We ran RPBE//r2SCAN+rVV10 on the reaction O-Hf(C5H5)(NMe2)2* + NH3 → O-Hf(NH2)(NMe2)2* + CpH (co-reactant's ligand exchange; following O-H* + HfCp(NMe2)3 → O-Hf(C5H5)(NMe2)2* + HNMe2; the grafted Hf is bonded to one O of the surface) on α-cristobalite SiO2(101) surface with a single-silanol density of 4.9 nm⁻² (1.63 nm² cell) (remark: r2SCAN+rVV10 missed its lab check on barriers; a barrierless path may exist; a higher saddle may lie on the way) and found that its activation barrier from the adsorbed state is 1.41 eV, its transition-state energy relative to the separated reactants is 1.08 eV, its reverse reaction barrier relative to the adsorbed product state is 0.57 eV and its overall barrier height, largest energy difference between any state and a later, higher one, counting desorption is 1.41 eV. When the reaction SiCl2* → SiCl* + Cl* (decomposition of an adsorbed fragment; the group's Cl moves to a surface Si atom that is bonded to its site) bridging neighbouring atoms of two dimers in one row (Si and Si) on (001)-(2×1) surface of Si, clean away from the reaction site (2.36 nm² cell) is calculated with r2SCAN+rVV10 (remark: this method missed its lab check on barriers; a state with two lone dangling bonds may have a lower, spin-polarized form; the saddle covers only part of the step), the forward reaction barrier, Ea,fwd is 0.57 eV and the activation energy for the back reaction is 0.83 eV.